compound	space group	case	theory	remark	E_surf [J m-2]	expt.
CdSnP2	P3m1	(11-20) surface, 8.3 Å film	PET-OMat-S (machine-learned potential)	-	0.40	-
A-type La2O3(0001) surface	-	18.5 Å film	PBE+D4	doubtful: it includes the strain energy of another functional's geometry	0.90	-
wurtzite GaP(10-10) surface	-	6.7 Å film	r²SCAN	doubtful: it includes the strain energy of another functional's geometry	0.76	GaP (F-43m): surface energy = 2.6 J/m² (single crystal, (100) face, indentation bend fracture)
NaBiSe2	Fd-3m	(001) surface, 15.1 Å film	MACE-MPA-0 (machine-learned potential)	-	0.22	-
bcc Li(110) surface	-	14.6 Å film	PBE	-	0.49	-
Li2NbBiO6	R-3	(11-20) surface, 5.3 Å film	PBE	-	0.74	-
Ir(111) surface	-	11.2 Å film	LDA	doubtful: it includes the strain energy of another functional's geometry	2.80	-
Al5GaAs6	P31m	(10-10) surface, 18.2 Å film	PBEsol	doubtful: it includes the strain energy of another functional's geometry	0.74	-
Ta2Nb3CN4(110) surface	I4/mmm	6.6 Å film	PBEsol	-	1.68	-
zirconium titanium niobium nitride (ZrTiNbN3)	Imm2	(010) facet, 6.6 Å film	MACE-MPA-0 (machine-learned potential)	-	1.28	-
cobalt nickel silicide (CoNi2Si6)	P-3m1	(10-10) facet, 13.1 Å film	PBEsol	-	1.81	-
B20 NiSi(001) surface	-	6.8 Å film	PET-OMAD-S (machine-learned potential)	-	1.02	-
RuCoAl4	R-3m	(11-20) surface, 8.1 Å film	PBEsol	-	1.67	-
niobium nitride (NbN)	I4_1md	(110) facet, 9.3 Å film	r²SCAN	-	2.95	-
Hf2TiN3	P-3m1	(10-10) surface, 5.4 Å film	PBE	doubtful: it includes the strain energy of another functional's geometry	2.66	-
ZnGeN2	R3m	(11-20) surface, 6.4 Å film	SevenNet-0 (machine-learned potential)	-	1.07	-